DFT results

Formula & Case & Theory & Remark & Result \\
\hline
OH-terminated amorphous SiO2 (4.1 OH/nm²) & reaction O-H* + SiH3(NSi2H6) → O-SiH2(NSi2H6)* + H2 (first ligand exchange), 1.45 nm² cell & HSE06-D3(BJ)//r²SCAN+rVV10 & r2SCAN+rVV10 missed its lab check on barriers; one patch of a glass that a learned potential made & barrier height referenced to the adsorbed state 1.61 eV; apparent activation energy (TS relative to the separated reactants) 0.69 eV; reverse barrier from the adsorbed products 2.11 eV; effective energy barrier including the desorption step (largest climb from any state to any later state) 1.61 eV \\
(001)-(2×1) surface of Si, clean away from the reaction site & reaction SiH2CH3* → SiH(CH3)* + H* (decomposition of an adsorbed fragment; the group's H moves to a surface Si atom that is bonded to its site, and its Si atom bonds to a surface Si atom that is bonded to its site) at neighbouring atoms of two dimers in one row (Si-SiH2CH3 and Si-H), 2.36 nm² cell & rev-vdW-DF2//r²SCAN+rVV10 & r2SCAN+rVV10 missed its lab check on barriers; a bare dimer is flat rather than buckled in some state & forward reaction barrier, Ea,fwd 0.36 eV; backward reaction barrier 0.46 eV \\